Calculated properties

Compound	Symmetry	System	Method	Remark	Result
orthorhombic RuScSi	-	single-crystalline, (110) top surface, I ∥ [001], specularity parameter p = 0 at all surfaces	r2SCAN + a Boltzmann size-effect model	not checked against measurements; its bulk resistivity comes from a calculation that missed its lab check	line resistivity at 295 K (5 nm CD, aspect ratio 1) 89.2 μΩ-cm; line resistivity at 295 K (10 nm CD, aspect ratio 1) 78.6 μΩ-cm; line resistivity at 295 K (20 nm CD, aspect ratio 1) 73.5 μΩ-cm
SnI2 + Br⁻ channel of DEA to gaseous SnBrI2	-	-	PBE0-D3(BJ)//ωB97X-D3(BJ)	not checked against measurements	thermochemical threshold at 0 K -1.57 eV
hcp Ru(0001) / D022 Al3Ti(112) junction	-	bottom-up sequence, lattice matching 13:3 (surface cells), largest strain 2%, in-plane rotation of close-packed rows 21° per successive crystal	r2SCAN meta-GGA	this method missed its lab check; an idealized interface; it has moments that may be an artifact	work of adhesion between lower Ru and upper Al3Ti 4.13 J m-2
amorphous InGaZnO4 of low density (5.53 g/cm³)	-	Ga atom (bonded to 5 O; 3.91 Å from the defect) at an O vacancy holding one H (charge -1; as H on metal; the missing O was bonded to 2 In and 1 Ga; nearest metals In at 1.4 Å, In at 2.1 Å, Ga at 2.7 Å, Ga at 3.2 Å and Zn at 3.2 Å)	r2SCAN meta-GGA	not checked against measurements; a learned potential made the glass; it may ionize in a larger cell; metals trap two of the electrons, and in HSE06 such forms are almost never as stable as charge +1; without the cell's charged background, about 0.2 eV higher per unit of positive charge; with the core hole its sign may differ	initial-state contribution to the Ga 1s binding energy shift from the average over Ga atoms in the defect-free film -0.35 eV; initial-state Ga 1s core-level binding energy shift relative to the same atom in the defect-free structure -0.14 eV
electron-impact fragmentation of Ir(CO)(N2) gas into the anion Ir(CO)⁻ and the cation N2⁺	-	-	PBE0-D3(BJ)//ωB97X-D3(BJ)	not checked against measurements; includes a large, rough spin-orbit shift	thermochemical threshold at 0 K 15.76 eV
the reaction chain-C6* → CCCC* + C2* on Ni-terminated δ-Ni2Si(100) (axes b < a < c)	-	chain-C6: a chain of bare carbon atoms	harmonic transition-state theory on RPBE//rev-vdW-DF2	-	log10 of the forward rate constant in s⁻¹ at 200 °C -7.8; log10 of the forward rate constant in s⁻¹ at 300 °C -4.4; log10 of the forward rate constant in s⁻¹ at 400 °C -1.9; log10 of the reverse rate constant in s⁻¹ at 300 °C, per site at unit coverages -0.2
cleavage of the Ge–O bond in GeH3-OH by aqueous HF	-	plus 3 explicit H2O, etchant conc. 1 M, proceeding associatively	ωB97M-V/SMD//B3LYP-D4	this method missed its lab check; the change with temperature is unreliable	ΔG‡(80 °C, largest rise from reactants or any earlier minimum) 74.6 kJ/mol; base-10 logarithm of the per-bond Eyring rate in s⁻¹ at 80 °C and an etchant concentration of 1 mol L⁻¹ 1.8
CH3NCH(ads) → CH3NC(ads) + H(ads) on the Rh(111) surface	-	-	rev-vdW-DF2	not checked against measurements	energy change of the surface reaction, each species adsorbed on its own 0.02 eV
bixbyite In2O3	Ia-3	C on O's site next to interstitial H, charge +1, C1 symmetry, atom: the defect's H, with 1 C and 1 In as neighbours	r2SCAN meta-GGA	-	C-H-In angle 122 degrees
reaction HI* → H* + I* on Si-terminated TiSi(210) (axes b < c < a)	-	-	r2SCAN+rVV10//rev-vdW-DF2	not checked against measurements	energy change of the surface reaction, each species adsorbed on its own -1.19 eV
Cu	Fm-3m	Fe_Cu	RPBE on r2SCAN geometries	not checked against measurements	Fe defect formation energy (reference: elemental bulk Fe) 0.75 eV
periclase (MgO)	-	Al_i	r2SCAN with HSE06 band edges + a hydrogenic model with r2SCAN's band mass	a lower state may be missing; the host's gap may be too narrow	ε(+/0) − Ev 6.49 eV; donor ionization energy (+/0) 0.05 eV
reaction Co(Cp)* → Co(cyclo[CCHCHCHCH])* + H* on Co/Si-terminated CoSi(100) precovered with 13.7 Si per nm²	-	1.17 nm² surface supercell	RPBE//rev-vdW-DF2	this method puts whole depositions too far uphill; the surface itself rearranges; the layer rearranges into a higher form than its reference, and a lower one may exist	energy change of the surface reaction, each species adsorbed on its own -0.03 eV
clean (100) surface of TiN	-	bis(ethylcyclopentadienyl)ruthenium adsorbed on a full inhibitor layer of butyltrihydroxysilane (bound by Si(nBu)(OH)3 → SiC4H11O3* + ½ H2; 5.6 per nm²), 1.78 nm² supercell, gas pressure 10 Pa	transition-state theory on r2SCAN+rVV10	not checked against measurements; its electronic state is in doubt; with estimated vibrations	base-10 logarithm of the equilibrium fractional coverage of the intact adsorbate at 250 °C, without reactions -10.5
gas-phase reaction Ga(mmp) → Ga + mmp	-	mmp: 1-methoxy-2-methyl-2-propoxo	a collision-limit estimate on ωB97M-V//PBE0-D3(BJ)	not checked against measurements	log10 of the upper-bound first-order rate constant (s⁻¹) in the high-pressure limit at 200 °C -29.6; log10 of the upper-bound first-order rate constant (s⁻¹) in the high-pressure limit at 300 °C -21.5; log10 of the upper-bound first-order rate constant (s⁻¹) in the high-pressure limit at 400 °C -15.7
intermetallic CaHg3	P6_3/mmc	r2SCAN-relaxed structure	HSE06 + Boltzmann transport with a constant mean free path	the same calculation in r2SCAN missed its lab check; a component's sign depends on the scattering that is assumed	ordinary Hall coefficient R0 at 295 K in a weak field parallel to a (negative for electron-like carriers) -2.49 ×10⁻¹⁰ m³/C; low-field ordinary Hall coefficient RH at 295 K for B ∥ c 0.518 ×10⁻¹⁰ m³/C; directional mean of the ordinary Hall coefficient for ωcτ ≪ 1 at 295 K (RH < 0 for electrons) -1.49 ×10⁻¹⁰ m³/C
C–Rh pair (neutral atoms, isolated)	-	lab energies for Rh on stationary C, classical scattering off the repulsive wall of the lowest electronic state found	scalar-relativistic r2SCAN	not checked against measurements	nuclear stopping cross-section Sn(E) at E = 957 eV 408 eV Å²; nuclear stopping cross-section Sn(E) at E = 2870 eV 768 eV Å²; nuclear stopping cross-section Sn(E) at E = 9568 eV 1250 eV Å²; nuclear stopping cross-section Sn(E) at E = 28703 eV 1640 eV Å²
the aqueous reaction H2O + Si2H6 → SiH2(OH)(SiH3) + H2	-	undissociated molecules at 1 mol/L in pure water, no explicit solvent	DLPNO-CCSD(T)/CBS//B3LYP-D4 plus ωB97M-V/SMD solvation	checked against only a few measurements	reaction Gibbs energy ΔrG at 25 °C -47.4 kJ/mol
freestanding (111)-oriented film of R3-phase HfO2 (5 cation layers thick)	-	indexed using lattice constants 5.1 × 5.1 × 5.1 Å, F⁻ addition at the (+) surface and O-to-F exchange at the (−) surface, 1 of each per lateral cell of 44 Å²	PBEsol on r2SCAN+rVV10 geometries	not checked against measurements; it may have no barrier to the lower form; only metastable	surface energy (mean of both faces, relative to the crystal and free HF and H2O at 0 K) 0.5 J m-2; excess energy over the bulk monoclinic (P21/c) polymorph and free HF and H2O molecules at 0 K 342.9 meV per cation; vacuum level difference between the polar faces (positive minus negative) 0.50 eV
the reaction Mo(OH)Cl3* + H* → MoCl3* + H2O* on Mo(110)	-	-	harmonic transition-state theory on RPBE//rev-vdW-DF2	only an estimate, as no saddle converged; further bonds break past the saddle	200 °C forward rate constant per site at unit coverages, log10(k/s⁻¹) -5.5; 300 °C forward rate constant per site at unit coverages, log10(k/s⁻¹) -2.0; 400 °C forward rate constant per site at unit coverages, log10(k/s⁻¹) 0.5; log10 of the reverse rate constant in s⁻¹ at 300 °C, per site at unit coverages 10.2
gaseous tris(acetylacetonato)indium (In(acac)3)	-	In atom (bonded to 6 O), one molecule in free space	r2SCAN+rVV10	-	In–O bond length 2.14 Å
the gas-phase dissociative electron attachment e⁻ + Se(OMe) → Se + OCH3⁻	-	-	B2GP-PLYP-D3(BJ)//ωB97X-D3(BJ)	not checked against measurements	thermochemical threshold at 0 K 0.86 eV
Ru(0001) surface with a 1/4 ML p(2×2) oxygen adlayer in hcp hollow sites	-	C atom (in C4H12N2Si; bonded to 3 H and N; C-N 1.48 Å; one of 2 alike) of reacted SiH2(NMe2)2 (split into C4H12N2Si (on O and Ru) and 2 × H (on Ru)), surface concentration Γ = 0.99 nm⁻²	r2SCAN+rVV10	other products may be lower	smallest bonded C–H distance 1.09 Å; d_max(C–H) 1.10 Å; height above the topmost non-hydrogen atom of the adsorbate-free surface 1.7 Å
H-covered AlN(0001)	-	reaction GaCH3(g) + H* → GaH(CH3)* (insertion in a surface bond) at a surface Al atom, H on three top atoms in four, 1.00 nm² cell	r2SCAN+rVV10	other bonds change too	zero-point vibrational contribution to the energy of reaction, with the separated reactants as the zero of energy and the product as the final state 0.09 eV
Fe	Im-3m	cleavage fracture on a (110) plane decorated with Cu_Fe substitutional defects, Cu areal density 4.55 nm⁻², i.e. 1 per 4 in-plane primitive cells, uncharged cell, interlayer spacing 1.97 Å at the cut	DFT (PBEsol)	not checked against measurements	relaxed work of separation W_sep (both surfaces combined) 5.38 J m-2
amorphous SiO2 with 4.1 OH per nm²	-	reaction PhPO3H2 → C6H6O3P* + H* (by O-H scission, opening one of the surface's Si-O bonds; PhPO3H2 = phenylphosphonic acid), 1.45 nm² cell	optB88-vdW//r2SCAN+rVV10	r2SCAN+rVV10 missed its lab check on barriers; one patch of a glass that a learned potential made; the slab has a lower form	transition-state energy relative to the adsorbed state 1.44 eV; transition-state energy relative to the separated reactants -0.45 eV
N on O's site in amorphous In-Ga-Zn oxide (In:Ga:Zn = 2:2:1)	-	mean over sites	HSE06 hybrid DFT	a learned potential made the glass; not checked against measurements, and a related check on crystals missed; the RPA puts such levels lower in energy	Ec − ε(+/-) 0.85 eV
L12 Al3Sc	Pm-3m	Ge on Sc's site	DFT (PBEsol)	not checked against measurements	isotropic elastic dipole (positive for lattice expansion) 1.5 eV
intermediate in the aqueous cleavage of the Si-C bond of SiF3-CH3 (a cluster model of a low-k organosilicate) by OH⁻	-	6 further explicit waters, etchant at 1 mol/L, associative path; at this point: adduct	ωB97M-V/SMD//B3LYP-D4	-	Wiberg index of the scissile Si–C bond to the leaving group 0.78; central Si atomic charge (IAO) 1.89 e; IAO-derived partial atomic charge on the C being displaced -0.93 e; Si-O Wiberg bond order (new bond) 0.72
a regular O atom near the interface of amorphous SiO2 on amorphous InGaZnO4	-	2.2 Å into the amorphous InGaZnO4 from interface 2, total charge +1, reaction: O-H → H on another O, sought towards the channel's middle	HISS + transition-state theory with a kT/h prefactor	one path at one site in one model; not checked against measurements	log10 of the forward rate constant (s⁻¹) from the ZPE-corrected barrier at 125 °C 5.2; log10 of the forward rate constant (s⁻¹) from the ZPE-corrected barrier at 400 °C 8.6
gaseous tris(N,N'-diisopropylformamidinato)yttrium (Y(iPr-fmd)3)	-	C atom (bonded to H, 2 N and Y; one of 3 alike), isolated molecule	PBEsol ΔSCF on r2SCAN+rVV10 geometries	its lab check passed, but lacked some of these elements	C 1s binding energy (referenced to the vacuum level, calibrated to one measured line) 291.36 eV; C 1s BE shift from C with 4 bonded H neighbors in CH4 vapor 0.52 eV
aqueous cleavage of the Si-O bond of Si(OPO(OH)2)(OSiH3)2-OSiH3 (a cluster model of SiO2) by water	-	pure water, 3 explicit water molecules added, via the associative pathway	ωB97M-V/SMD//B3LYP-D4	this method missed its lab check	ΔG(separated reactants → reactant complex) at 25 °C -17.9 kJ/mol; Gibbs energy of activation Δ‡G for TS1 measured from the isolated reactants (formation of the Si-O bond, 25 °C) 23.5 kJ/mol; G_rel of the 1st intermediate (adduct, T = 25 °C, referenced to separated reactants) 22.0 kJ/mol; relative Gibbs energy of TS2 (hydrogen transfer, 25 °C, separated reactants as zero) 29.3 kJ/mol; G_rel of intermediate 2 (adduct, 25 °C, reference: reactants at infinite separation) 24.2 kJ/mol; relative free energy ΔG of the adduct INT3 at 25 °C with the separated reactants as reference 36.7 kJ/mol